Simulation summary

Nb6C5N [P-31m], -1.5% biaxial strain in the (0001) plane
functional: LDA
N(E) within ~0.4 eV of EF: 0.449 states/eV per atom

BaTa4C6 [P4/mmm, No. 123], uniaxial [110] strain of +2%, laterally clamped
functional: LDA
N(E) within ~0.4 eV of EF: 0.536 states/eV per atom

TaNb2Si6 [P1, No. 1]
functional: MVS
N(E) within ~0.4 eV of EF: 0.276 states/eV per atom

Y6As5S [C2/m, No. 12]
functional: SCAN+rVV10
N(E) within ~0.4 eV of EF: 0.162 states/eV per atom

Ti3O [R32], on the lattice of Zr3O
functional: PBEsol
N(E) within ~0.4 eV of EF: 1.052 states/eV per atom

AgAlSe2 [Cm, No. 8]
functional: PBEsol
remark: doubtful: it relaxed to a cell whose proportions differ from the given one's by over 8%
N(E) within ~0.4 eV of EF: 0.148 states/eV per atom
configurational energy (I-42d ordering taken as zero): 152.3 meV per atom

Ta2NbMo3 [I4/mmm], -2.25% biaxial strain in the (001) plane, other dimensions held
functional: PBEsol
N(E) within ~0.4 eV of EF: 0.654 states/eV per atom
E(ε) − E(0): 32.49 meV per atom
mean in-plane stress σ∥ (positive = tensile): -14.46 GPa

Mn8V3CrIr4 [Pm-3m, No. 221]
functional: r²SCAN
remark: doubtful
N(E) within ~0.4 eV of EF: 0.470 states/eV per atom
spin polarization near the Fermi level: 33.12 %
largest single-site spin moment (m_max): 3.493 Bohr magnetons

MgMn5Se6 [P-62m, No. 189]
functional: vdW-DF-cx
N(E) within ~0.4 eV of EF: 0.373 states/eV per atom
spin polarization near the Fermi level: -58.25 %
largest single-site spin moment (m_max): 4.684 Bohr magnetons

ZrNbAg6 [Amm2, No. 38]
functional: r²SCAN
N(E) within ~0.4 eV of EF: 0.588 states/eV per atom

CrRhPtPd [P4mm], +1.5% biaxial strain in the (100) plane
functional: PBEsol
N(E) within ~0.4 eV of EF: 1.013 states/eV per atom
largest single-site spin moment (m_max): 1.665 Bohr magnetons
E(ε) − E(0): 9.469 meV per atom
mean in-plane stress σ∥ (positive = tensile): 6.977 GPa

hcp Fe [P6_3/mmc, No. 194], FM configuration
functional: PBEsol
N(E) within ~0.4 eV of EF: 1.274 states/eV per atom
largest single-site spin moment (m_max): 0.000 Bohr magnetons
measured: Fe (fcc, Fm-3m): ordered moment = 0.7 μB (for Fe, metastable fcc phase)